Calculated properties

AgIn2SbTe2 (I-4m2) / r2SCAN+rVV10 / band centre from the valence band top (filled shells, Sb 5s): -9.50 eV / electrons per atom (filled shells, Sb 5p): 3.5 / band centre from the valence band top (filled shells, Sb 5p): -2.72 eV / electrons per atom (filled shells, Te 5s): 1.7 / band centre from the valence band top (filled shells, Te 5s): -11.33 eV / electrons per atom (filled shells, Te 5p): 4.5
TiSc₂Cs₂Se₆ (C2/m, no. 12) / r2SCAN+rVV10 / electron mass (along b): 0.95 m_e / electron mass (at 4° from a): 1.3 m_e / electron mass (at 4° from the normal to the ab plane): 5.5 m_e
PbSr₂BaF₈ (I4/mmm, no. 139) / r2SCAN + SOC / r2SCAN gap with the coupling: 5.24 eV
Co2InGa (P4/mmm) / r2SCAN meta-GGA / permittivity at 633 nm (ε1): 0.86 / permittivity at 633 nm (ε2): 16